Calculated properties

With r²SCAN+U+rVV10, we obtain for the (10-1) surface of CuGeO3 (space group P2/m) a surface energy of 0.26 J/m². Calculations on a (210) slab of tetragonal HgBe4S5 (space group I-4) with r²SCAN+rVV10 yield a surface energy of 0.68 J/m². With r²SCAN+rVV10, we obtain for tetragonal Ag2CdSiS4 (space group I-4) a density of 4.58 g/cm³, an energy above competing phases of 6 meV/atom and a cohesive energy of 3.64 eV/atom. With r²SCAN+rVV10, we obtain for orthorhombic CsY2CuSe4 (space group Cmcm) an energy of the cheapest swap of two unlike atoms of 2.59 eV. Calculations on rhombohedral Mg2AlB5 (space group R-3m) with r²SCAN yield a formation energy of -0.17 eV per atom. Calculations on rhombohedral Sr3Ag2S4 (space group R-3m) with DD-r²SCANH with spin-orbit coupling yield an excess of the least direct gap over the band gap by DD-r2SCANH of 0.00 eV. Calculations on tetragonal ordered BeSn0.5Si0.5As2 (space group I-4) with DD-RSH-CAM with spin-orbit coupling yield a calculated band gap of 1.23 eV. Calculations on trigonal CeZr6Sn16TcO48 (space group P3) with r²SCAN (remark: the magnetic order is undecided) yield a largest atomic moment of 1.73 μB, a magnetisation of 0.04 T and a lead of parallel spins over the best other order of 0.0 meV per magnetic atom.